DFT results

With HSE06, we obtain for rhombohedral RbCo2SbCl8 (R-3) a computed minimum vertical gap between the valence and conduction bands of 3.81 eV and a computed band gap in the presence of spin-orbit coupling of 3.70 eV.
With r²SCAN, we obtain for orthorhombic MgHF (Pmn2_1) a computed minimum vertical gap between the valence and conduction bands of 5.64 eV.
With r²SCAN, we obtain for tetragonal Rb3Cd2F7 (I4/mmm) a computed minimum vertical gap between the valence and conduction bands of 5.43 eV.
With HSE06, we obtain for monoclinic InHCl4 (C2/c) a computed minimum vertical gap between the valence and conduction bands of 5.13 eV and a computed band gap in the presence of spin-orbit coupling of 5.12 eV.
With HSE06, we obtain for monoclinic Y4N2SeS2 (C2/m) a computed minimum vertical gap between the valence and conduction bands of 2.34 eV and a computed band gap in the presence of spin-orbit coupling of 2.27 eV.
Calculations on monoclinic Cd2ICl3 (C2/m) with r2SCAN+rVV10 yield a computed minimum vertical gap between the valence and conduction bands of 2.95 eV and a computed band gap in the presence of spin-orbit coupling of 2.84 eV.
Calculations on cubic K2AgFeF6 (Fm-3m) with r2SCAN+U yield a computed minimum vertical gap between the valence and conduction bands of 1.97 eV.
With r2SCAN+rVV10, we obtain for orthorhombic Cs2Li4BiSb (Pmm2) a computed minimum vertical gap between the valence and conduction bands of 0.97 eV and a computed band gap in the presence of spin-orbit coupling of 0.80 eV.
Calculations on Cs2LiInAs2 (Ibam) with HSE06 yield a computed minimum vertical gap between the valence and conduction bands of 1.74 eV and a computed band gap in the presence of spin-orbit coupling of 1.59 eV.
With HSE06, we obtain for monoclinic PbTeF6 (P2_1/c) a computed minimum vertical gap between the valence and conduction bands of 6.08 eV, a computed band gap in the presence of spin-orbit coupling of 5.57 eV and a computed direct gap Eg,dir with spin-orbit coupling included of 5.58 eV.
With HSE06, we obtain for monoclinic barium carbonate (C2/c) a computed minimum vertical gap between the valence and conduction bands of 6.49 eV and a computed band gap in the presence of spin-orbit coupling of 6.34 eV.
With r2SCAN+U, we obtain for monoclinic SrNi2(AsO4)2·2H2O (C2/m) a computed minimum vertical gap between the valence and conduction bands of 3.86 eV.
Calculations on tetragonal PuOSe (P4/nmm) with r²SCAN yield a computed minimum vertical gap between the valence and conduction bands of 0.35 eV and a computed band gap in the presence of spin-orbit coupling of 0.00 eV.
With HSE06, we obtain for orthorhombic SrCu2OSe (Cmcm) a computed minimum vertical gap between the valence and conduction bands of 0.60 eV, a computed band gap in the presence of spin-orbit coupling of 0.58 eV and a computed direct gap Eg,dir with spin-orbit coupling included of 0.58 eV.
Calculations on triclinic C2H16N4O18P2U2 (P-1) with r2SCAN+rVV10 yield a computed minimum vertical gap between the valence and conduction bands of 2.89 eV and a computed band gap in the presence of spin-orbit coupling of 2.60 eV.
Calculations on orthorhombic LaHf2F11 (Ibam) with r²SCAN yield a computed minimum vertical gap between the valence and conduction bands of 7.29 eV and a computed band gap in the presence of spin-orbit coupling of 7.20 eV.